Simulation summary

zinc-blende gallium phosphide, Si_Ga–O_P, charge +1, spin 1/2, about Cs symmetry, nucleus: Ga with 4 P at 2.36 to 2.39 Å, 3.82 Å from the atom with the most spin, mean of 2 alike; DD-PBE0 on HSE06 geometries (remark: this charge is never the stable one; the isotropic part lacks core polarization); ⁶⁹Ga isotropic hyperfine coupling 55.5 MHz; anisotropic part (A∥ − a_iso)/2 of the ⁶⁹Ga hyperfine interaction 2.09 MHz
wurtzite GaN in P63mc, Li on Ga's site next to Mn on Ga's site, charge 0, spin 1, about Cs symmetry, nucleus: Ga with 4 N at 1.87 to 2.04 Å, 3.21 Å from the atom with the most spin, mean of 2 alike; r2SCAN on HSE06 geometries (remark: the isotropic part lacks core polarization; in a test radical the isotropic part was over 25% off the all-electron value); ⁶⁹Ga isotropic hyperfine coupling 24.8 MHz; anisotropic part (A∥ − a_iso)/2 of the ⁶⁹Ga hyperfine interaction 1.96 MHz
monoclinic gallium oxide, Sn_Ga–Ca_Ga, charge +1, spin 1/2, on the Ga site with 6 O at a mean 2.00 Å and the Ga site with 6 O at a mean 2.00 Å, about C1 symmetry, nucleus: Ga with 6 O at 1.93 to 2.06 Å, 2.06 Å from the atom with the most spin; DD-PBE0 on HSE06 geometries (remark: the isotropic part lacks core polarization); ⁶⁹Ga isotropic hyperfine coupling -44.7 MHz; anisotropic part (A∥ − a_iso)/2 of the ⁶⁹Ga hyperfine interaction -0.56 MHz
MgO (magnesium oxide) in Fm-3m, no. 225, V_Mg–Ga_Mg, charge 0, spin 1/2, about Cs symmetry, nucleus: Ga with 6 O at 1.95 to 2.13 Å, part of the defect, 4.6 Å from the atom with the most spin; PBEsol on HSE06 geometries (remark: HSE06, which gave the structure, may spread the hole too far; the isotropic part lacks core polarization); ⁶⁹Ga isotropic hyperfine coupling -2.90 MHz; anisotropic part (A∥ − a_iso)/2 of the ⁶⁹Ga hyperfine interaction 0.28 MHz
4H-SiC in P63mc, B on Si's site next to Ga on Si's site, 4H polytype, charge -1, spin 1/2, on the hexagonal site of Si and the hexagonal site of Si, about C1 symmetry, nucleus: Ga with 4 C at 1.98 to 2.15 Å, part of the defect, 2.15 Å from the atom with the most spin; r2SCAN on HSE06 geometries (remark: the isotropic part lacks core polarization; in a test radical the isotropic part was over 25% off the all-electron value); ⁶⁹Ga isotropic hyperfine coupling -114 MHz; anisotropic part (A∥ − a_iso)/2 of the ⁶⁹Ga hyperfine interaction 36.3 MHz
zinc-blende gallium arsenide, Au_Ga center, charge +1, spin 3/2, about C3v symmetry, nucleus: Ga with 4 As at 2.45 to 2.46 Å, 4.03 Å from the atom with the most spin, mean of 6 alike; DD-PBE0 on HSE06 geometries (remark: the ground state is unsure; the isotropic part lacks core polarization); ⁶⁹Ga isotropic hyperfine coupling -7.75 MHz; anisotropic part (A∥ − a_iso)/2 of the ⁶⁹Ga hyperfine interaction 1.77 MHz
InGaZnO4 in P2/m, W on In's site next to a vacancy of In, Ga and Zn ordered in rows, charge -1, spin 1/2, on the In site with 6 O at a mean 2.19 Å and the In site with 6 O at a mean 2.19 Å, about C1 symmetry, nucleus: Ga with 5 O at 1.87 to 2.17 Å, 3.57 Å from the atom with the most spin; r2SCAN on HSE06 geometries (remark: sensitive to the k-mesh; the isotropic part lacks core polarization; in a test radical the isotropic part was over 25% off the all-electron value); ⁶⁹Ga isotropic hyperfine coupling 72.0 MHz; anisotropic part (A∥ − a_iso)/2 of the ⁶⁹Ga hyperfine interaction 2.64 MHz